crystal, case, method, remark, share of the named motion in the band [%]
α-cristobalite SiO2(101) with 4.9 single silanols per nm², "band of the bend of OH bonded to Si (mixed with the Si-O stretch of OH bonded to Si; the higher in wavenumber of 2 such; one mode per cell) at the reacting site before the step O-HfCl3* + MeNH2 → O-HfCl2(NHMe)* + HCl (earlier: HfCl4 binds at O-H and loses Cl as HCl), 1.6 nm² cell", r2SCAN+rVV10, -, 57
clean Ru(0001), "band of the skeletal bend at C bonded to O and W (mixed with the skeletal bend at W bonded to five C and four Ru; the higher in wavenumber of 2 such; 5 modes per cell) at the reacting site after the step W(CO)6 → W(CO)5* + CO*, 1.0 nm² surface cell", r2SCAN+rVV10, the product may have lower forms, 46